DFT results

Within PBEsol+DMFT, a (110)-oriented film of Fe-Co-Ni compound Fe₅CoNi₄ (~8 Å slab cut parallel to the {310} planes of the tetragonal parent structure) is found to have a largest lasting moment of a d shell in the paramagnet of 2.737 μB and a largest instantaneous moment of a d shell of 2.886 μB.